First-principles data

[RPBE] B substituting for Si at the (101) twin boundary in C54 TiSi2, 1.24 solute atoms per nm², with a the shortest axis and c the longest (remark: not checked against measurements): segregation energy at the most favorable site relative to the corresponding bulk TiSi2 site, negative if segregating = -0.67 eV